Computed values

Calculations on a substitutional Al impurity at the Ta site (Al(Ta)) in TaPd (No. 129) (1 in every 16 substituted) with MACE-MPA-0 (machine-learned potential) yield a substitution energy E_sub of -0.35 eV.
Calculations on a neutral vacancy on the Ag sublattice (V(Ag)) (site 5 of 5) in Ag9Cu (No. 47) (40-atom simulation cell) with r2SCAN meta-GGA yield a DOS near EF (about ±0.4 eV) of 0.255 states/eV per atom.
With PBE0, we obtain for a neutral vacancy on the Mo sublattice (V(Mo)) (site 2 of 2) in ordered Sr0.5Ca0.5MoO4 (No. 119) (36-atom simulation cell) a calculated largest eigenvalue gap in the neighborhood of the Fermi level of 3.505 eV, a calculated electronic gap between occupied and empty levels of 3.505 eV, a total magnetization of the cell of 6 μ_B and a highest spin moment of any atom of 1.430 μ_B.
Calculations on a neutral Ge-on-As antisite in La2Ni2GeAs (P-6m2) (24-atom cell, from the pure elements) with r2SCAN+SOC yield a defect formation enthalpy ΔHf of 1.35 eV.
With BEEF-vdW, we obtain for Ba5Sr2 (No. 166) a DOS near EF (about ±0.2 eV) of 1.366 states/eV per atom.
With HSE06 hybrid DFT, we obtain for a substitutional Sn impurity at the In site (Sn(In)) (site 3 of 5) in In5Ga2P7 (No. 1) (1 in every 10 substituted) (remark: doubtful: it includes the strain energy of another functional's geometry) a substitution energy E_sub of 1.62 eV.
With HSE06 hybrid DFT, we obtain for RbNaZnS2 (No. 15) a cell length a of 8.184 Å, a unit-cell parameter b of 11.72 Å, a lattice constant c of 6.471 Å, a mass density of 3.068 g/cm3, a ⟨dNN⟩ of 2.635 Å and a conventional-cell β of 123.9 deg.
Calculations on a neutral vacancy on the As sublattice (V(As)) (site 3 of 5) in In4Ga2PAs5 (No. 6) (pure-element reservoirs, 24-atom supercell) with rev-vdW-DF2 (remark: doubtful: it includes the strain energy of another functional's geometry) yield a defect formation enthalpy ΔHf of 2.01 eV.
Calculations on Cs2MgCrH6 (No. 164) with DFT-LDA yield a ΔHf of -0.36 eV atom⁻¹.
With PBEsol+DMFT, we obtain for Mo2Pd3 (No. 139) a largest long-lived d-shell local moment in the paramagnetic state of 0.194 μ_B, a largest instantaneous d-shell magnetic moment of 1.812 μ_B and a QP mass enhancement of 1.148.
Calculations on the (111) facet of Mn (No. 223) (4.1 Å thick layer) with r2SCAN meta-GGA (remark: doubtful) yield a work function of 3.48 eV. In the lab, Mn (I-43m) shows a work function of 4.1 eV (photoelectric).
Calculations on the (100) surface of SrRh2Ga2 (I4/mmm) (8.6 Å film) with r2SCAN meta-GGA yield a ⟨dNN⟩ of 2.587 Å, a vertical distance between the film's topmost and bottommost nuclei of 6.630 Å and a minimum atomic pair distance r_min of 2.396 Å.